Calculations on O30 Ti7 W6 (space group P3) with DFT (r2SCAN) yield a calculated density of 6.01 g/cc, a decomposition energy ΔE$_d$ (compound minus competing phases) of 74 meV per atom, a cohesion energy of 6.58 eV per atom and a density of states at the Fermi energy of 0.22 per eV per atom.
Calculations on NiAs-type VTe with r2SCAN+rVV10 yield a calculated density of 6.58 g/cc, a decomposition energy ΔE$_d$ (compound minus competing phases) of -61 meV per atom and a cohesion energy of 4.35 eV per atom.
With DFT (r2SCAN), we obtain for Li1 O8 Pa3 (space group Pm$\bar{3}$m) a calculated density of 9.13 g/cc and a cohesion energy of 7.32 eV per atom.
Calculations on Cu3 K1 O4 (space group P4/mmm) with DFT (r2SCAN) yield a calculated density of 4.23 g/cc, a decomposition energy ΔE$_d$ (compound minus competing phases) of 41 meV per atom and a cohesion energy of 3.91 eV per atom.